Simulation summary

[LDA] AgCu₂BiF₈ (space group I4̄, No. 82), neutral Ag on the Cu site (site 2 of 2), 24 atoms per supercell, pure elements as reference (remark: doubtful: it includes the strain energy of another functional's geometry): formation energy = 0.28 eV
[rVV10] SnPt₃S₄Se₄ (space group P3m1, No. 156), neutral Se vacancy (site 2 of 4), 36-atom supercell: density of states within about 0.4 eV of the Fermi level = 0.238 states/eV per atom
[GGA-PBEsol] Pd₅AgZn₄(101) surface (space group P4/mmm, No. 123), 11.4 Å thick: surface energy = 1.77 J/m²
[GGA-PBEsol] Pt2Ni (space group I4/mmm), (001) surface, 11.0 Å film: mean distance to the nearest neighbour = 2.572 Å, distance between the film's outermost nuclei = 8.923 Å, shortest distance between two atoms = 2.558 Å
[HSE] Bi₂InS₄Cl(010) surface (space group C2/m, No. 12), 7.8 Å thick: theoretical band gap = 3.28 eV
[HSE] SnSi₃C (space group R3m, No. 160), neutral Si vacancy (site 6 of 6), 40-atom supercell: density of states within about 0.4 eV of the Fermi level = 0.111 states/eV per atom
[WC] In₂Ti₂O₇ (space group C2/m, No. 12) (remark: doubtful: it includes the strain energy of another functional's geometry): formation energy = -2.43 eV per atom
[PET-OMat-S (machine-learned potential)] ordered Cd₀.₄Hg₀.₆Se₀.₄Te₀.₂S₀.₄ (space group Pm, No. 6): transverse speed of sound in a polycrystal = 1.501 km/s, elastic Debye temperature = 161.5 K
[r2SCAN+D3(BJ)-ATM] CaZnOS (calcium zinc oxysulfide) (space group P6₃mc, No. 186), (112̄0) surface, 3.7 Å thick (remark: doubtful: it includes the strain energy of another functional's geometry): surface energy = 0.83 J/m²
[vdW-DF-C09] SrAu₂ZnGa (space group I4̄m2, No. 119), neutral interstitial Sr, 25-atom supercell: density of states within about 0.4 eV of the Fermi level = 0.388 states/eV per atom
[rVV10] Mg₃Cd₃S₂Te₄ (space group P1, No. 1): theoretical widest gap near the Fermi level = 0.984 eV, theoretical gap between filled and empty levels = 0.984 eV
[SevenNet-l3i5 (machine-learned potential)] Sr₂Au₄ZnAl₃ (space group C222, No. 21), Ag-for-Au substitution (site 1 of 3), 1 out of 12: substitution energy = 0.76 eV